Q: What does B3LYP-D4/C-PCM give for OH⁻ attack on a Ga(OH)2(H2O)-PH2 cluster representing GaP with Ga–P bond rupture in aqueous medium (reactants plus 3 explicit H2O, etchant conc. 1 M, hydrolysis route) (remark: this method missed its lab check; the metal has fewer neighbors than in many solids, so may react far more easily than its film; the metal may hold too few waters; ωB97M-V's barriers on metals are below measured ones)?
A: The Gibbs free energy increase at 25 °C between the two points that define the ωB97M-V barrier is 104.7 kJ mol⁻¹.

Task: estimate the B3LYP-D4/C-PCM result for the aqueous cleavage of the Si-O bond of Si(OH)-O at a bridgehead of the cage Si(OSiH2O)3SiH (a cluster model of SiO2) by H3PO4 (1 M etchant, 3 more waters treated explicitly, associative channel) (remark: this method missed its lab check).
Answer: Gibbs free energy increase at 25 °C between the two points that define the ωB97M-V barrier 67.4 kJ mol⁻¹

Q: What does B3LYP-D4/C-PCM give for the aqueous cleavage of the Si-Sn bond of SiH3-SnH3 (a cluster model of SiGeSn) by water (3 further explicit waters, in pure water, direct path with no adduct) (remark: this method missed its lab check)?
A: The Gibbs free energy increase at 25 °C between the two points that define the ωB97M-V barrier is 74.9 kJ mol⁻¹.

Q: What does B3LYP-D4/C-PCM give for the aqueous cleavage of the Si-O bond of Si(OSiH3)2(OH)-OSiH3 (a cluster model of SiO2) by water (helped by NH4⁺) (1 M etchant, 3 more waters treated explicitly, associative channel) (remark: this method missed its lab check)?
A: The Gibbs free energy increase at 25 °C between the two points that define the ωB97M-V barrier is 96.4 kJ mol⁻¹.

Task: estimate the B3LYP-D4/C-PCM result for the aqueous cleavage of the Ta-O bond of TaO(OH)2-OTaO(OH)2 (a cluster model of Ta2O5) by HF (3 further explicit waters, etchant at 1 mol/L, a path on which the metal first binds the new group) (remark: this method missed its lab check; the metal has fewer neighbors than in many solids, so may react far more easily than its film; the metal may hold too few waters; ωB97M-V's barriers on metals are below measured ones; forms with a further bridge, which can be much lower, were left out).
Answer: Gibbs free energy increase at 25 °C between the two points that define the ωB97M-V barrier 83.6 kJ mol⁻¹

Q: What does B3LYP-D4/C-PCM give for hydrolytic Si–N scission mediated by aqueous H3PO4 in a Si(NH2)(OH)2-N(SiH3)2 cluster representing silicon nitride (1 M etchant, 3 more waters treated explicitly, associative channel) (remark: this method missed its lab check; ωB97M-V's Si-N barriers are far below those from measured etch rates)?
A: The Gibbs free energy increase at 25 °C between the two points that define the ωB97M-V barrier is 38.6 kJ mol⁻¹.

Task: estimate the B3LYP-D4/C-PCM result for the Si–H cleavage reaction of Si(OH)3-H with HF2⁻ in water (1 M etchant, 3 more waters treated explicitly, associative channel) (remark: this method missed its lab check).
Answer: Gibbs free energy increase at 25 °C between the two points that define the ωB97M-V barrier 75.7 kJ mol⁻¹

Task: estimate the B3LYP-D4/C-PCM result for H2F3⁻ attack on a Si(OH)F2-OSiH3 cluster representing SiO2 with Si–O bond rupture in aqueous medium (1 M etchant, 3 more waters treated explicitly, associative channel) (remark: this method missed its lab check).
Answer: Gibbs free energy increase at 25 °C between the two points that define the ωB97M-V barrier 21.5 kJ mol⁻¹

Q: What does B3LYP-D4/C-PCM give for the aqueous cleavage of the Ga-O bond of Ga(OH)F(H2O)-OGa(OH)2(H2O) (a cluster model of Ga2O3) by HF2⁻ (3 further explicit waters, etchant at 1 mol/L, a path on which the metal first binds the new group) (remark: this method missed its lab check; the metal has fewer neighbors than in many solids, so may react far more easily than its film; the metal may hold too few waters; ωB97M-V's barriers on metals are below measured ones; forms with a further bridge, which can be much lower, were left out)?
A: The Gibbs free energy increase at 25 °C between the two points that define the ωB97M-V barrier is 33.4 kJ mol⁻¹.

Task: estimate the B3LYP-D4/C-PCM result for the breaking of the germanium-germanium bond in GeHF2-GeH3 (a molecular model of germanium) by the HF2⁻ ion in water (1 M etchant, 3 more waters treated explicitly, associative channel) (remark: this method missed its lab check; B3LYP-D4 and ωB97M-V disagree, so the saddle may be misplaced; ωB97M-V's barriers for Ge and SiGe are far above those from measured etch rates).
Answer: Gibbs free energy increase at 25 °C between the two points that define the ωB97M-V barrier 164.2 kJ mol⁻¹

Task: estimate the B3LYP-D4/C-PCM result for the aqueous cleavage of the Zn-O bond of Zn(OH)(H2O)2-OSn(OH)3 (a cluster model of an oxide of In, Ga, Zn or Sn, such as IGZO or ITO) by F⁻ (with 3 extra explicit water molecules and 1 M etchant, route where the new group first attaches to the metal) (remark: this method missed its lab check; the metal has fewer neighbors than in many solids, so may react far more easily than its film; the metal may hold too few waters; ωB97M-V's barriers on metals are below measured ones; forms with a further bridge, which can be much lower, were left out).
Answer: Gibbs free energy increase at 25 °C between the two points that define the ωB97M-V barrier 38.5 kJ mol⁻¹

Task: estimate the B3LYP-D4/C-PCM result for the silicon nitride wet-etch step in which aqueous HF with acetic acid breaks the Si-N bond of the model cluster Si(NH2)2F-NHSiH3 (3 additional explicit water molecules, 1 M preassociated etchant, associative pathway) (remark: this method missed its lab check; probably overstates the barrier, as another protonated group would leave first; ωB97M-V's Si-N barriers are far below those from measured etch rates).
Answer: Gibbs free energy increase at 25 °C between the two points that define the ωB97M-V barrier 34.1 kJ mol⁻¹

Task: estimate the B3LYP-D4/C-PCM result for the aqueous cleavage of the Si-N bond of Si(OH)3-NH2 (a cluster model of silicon nitride) by water (helped by acetic acid) (1 M etchant, 3 more waters treated explicitly, associative channel) (remark: this method missed its lab check; ωB97M-V's Si-N barriers are far below those from measured etch rates).
Answer: Gibbs free energy increase at 25 °C between the two points that define the ωB97M-V barrier 12.6 kJ mol⁻¹

Task: estimate the B3LYP-D4/C-PCM result for the Si–N scission reaction between F⁻ and a water-solvated silicon nitride cluster (Si(NH2)F2-NHSiH3) (1 M etchant, 3 more waters treated explicitly, associative channel) (remark: this method missed its lab check; ωB97M-V's Si-N barriers are far below those from measured etch rates).
Answer: Gibbs free energy increase at 25 °C between the two points that define the ωB97M-V barrier 48.9 kJ mol⁻¹

Task: estimate the B3LYP-D4/C-PCM result for Al–N bond breaking mediated by two HF in the AlN model compound Al(OH)2(H2O)-NHAl(OH)2(H2O) in water (extra explicit H2O: 3, etchant: 1 mol/L, preassociated, pathway: metal binds incoming ligand first) (remark: this method missed its lab check; rough, as its top isn't a saddle; the metal has fewer neighbors than in many solids, so may react far more easily than its film; the metal may hold too few waters; ωB97M-V's barriers on metals are below measured ones; forms with a further bridge, which can be much lower, were left out).
Answer: Gibbs free energy increase at 25 °C between the two points that define the ωB97M-V barrier 50.8 kJ mol⁻¹

Q: What does B3LYP-D4/C-PCM give for the aqueous cleavage of the Si-O bond of Si(OH)3-OAl(OH)3⁻ (a cluster model of a silicate of Al) by OH⁻ (1 M etchant, 3 more waters treated explicitly, associative channel) (remark: this method missed its lab check; continuum solvation is poor at so high a charge; the metal has fewer neighbors than in many solids, so may react far more easily than its film; the metal may hold too few waters; forms with a further bridge, which can be much lower, were left out)?
A: The Gibbs free energy increase at 25 °C between the two points that define the ωB97M-V barrier is 81.6 kJ mol⁻¹.

Task: estimate the B3LYP-D4/C-PCM result for the aqueous cleavage of the Si-C bond of Si(OH)3-CH2SiH3 (a cluster model of SiC or SiCO) by two HF (3 further explicit waters, etchant at 1 mol/L, its parts already together, associative path) (remark: this method missed its lab check).
Answer: Gibbs free energy increase at 25 °C between the two points that define the ωB97M-V barrier 188.4 kJ mol⁻¹

Q: What does B3LYP-D4/C-PCM give for H2F3⁻-induced Si–O bond scission in Si(OSiH3)2(CH3)–OSiH3 (low-k OSG cluster model) in aqueous solution (1 M etchant, 3 more waters treated explicitly, associative channel) (remark: this method missed its lab check)?
A: The Gibbs free energy increase at 25 °C between the two points that define the ωB97M-V barrier is 85.2 kJ mol⁻¹.

Task: estimate the B3LYP-D4/C-PCM result for H3O⁺-assisted Si–N bond scission by HF in water at a corner Si(NH2)-NH unit of the silicon nitride cage cluster Si4(NH)6 with its remaining corners capped by H (3 additional explicit water molecules, 1 M preassociated etchant, direct pathway without adduct formation) (remark: this method missed its lab check; ωB97M-V's Si-N barriers are far below those from measured etch rates).
Answer: Gibbs free energy increase at 25 °C between the two points that define the ωB97M-V barrier 25.3 kJ mol⁻¹

Q: What does B3LYP-D4/C-PCM give for H3O⁺-promoted acid hydrolysis of the Si–N bond at the Si(NH2)2-NH unit of the silicon nitride model ring Si(NH2)2NH(SiH2NH) in water (1 M etchant, 3 more waters treated explicitly, associative channel) (remark: this method missed its lab check; probably overstates the barrier, as another protonated group would leave first; ωB97M-V's Si-N barriers are far below those from measured etch rates)?
A: The Gibbs free energy increase at 25 °C between the two points that define the ωB97M-V barrier is 12.9 kJ mol⁻¹.

Task: estimate the B3LYP-D4/C-PCM result for the bond-cleaving attack of F⁻ in water on the Ti–N bond of Ti(OH)3-NHTi(OH)3 (a model cluster for an oxidized Ti nitride surface) (with 3 extra explicit water molecules and 1 M etchant, route where the new group first attaches to the metal) (remark: this method missed its lab check; the metal has fewer neighbors than in many solids, so may react far more easily than its film; the metal may hold too few waters; ωB97M-V's barriers on metals are below measured ones; forms with a further bridge, which can be much lower, were left out).
Answer: Gibbs free energy increase at 25 °C between the two points that define the ωB97M-V barrier 25.4 kJ mol⁻¹

Task: estimate the B3LYP-D4/C-PCM result for the aqueous cleavage of the Si-N bond of Si(OSiH3)3-NHSiH3 (a cluster model of silicon oxynitride) by HF (3 further explicit waters, etchant at 1 mol/L, associative path) (remark: this method missed its lab check; ωB97M-V's Si-N barriers are far below those from measured etch rates).
Answer: Gibbs free energy increase at 25 °C between the two points that define the ωB97M-V barrier 66.0 kJ mol⁻¹

Q: What does B3LYP-D4/C-PCM give for the cleavage of the Si–O bond by H2SO4 in water for the Si(OSiH3)2F-OSiH3 cluster model of SiO2 (3 additional explicit water molecules, 1 M preassociated etchant, associative pathway) (remark: this method missed its lab check)?
A: The Gibbs free energy increase at 25 °C between the two points that define the ωB97M-V barrier is 71.0 kJ mol⁻¹.

Q: What does B3LYP-D4/C-PCM give for the Si–N scission reaction between F⁻ and a water-solvated silicon nitride cluster (Si(NHSiH3)2(NH2)-NHSiH3) (1 M etchant, 3 more waters treated explicitly, associative channel) (remark: this method missed its lab check; ωB97M-V's Si-N barriers are far below those from measured etch rates)?
A: The Gibbs free energy increase at 25 °C between the two points that define the ωB97M-V barrier is 93.6 kJ mol⁻¹.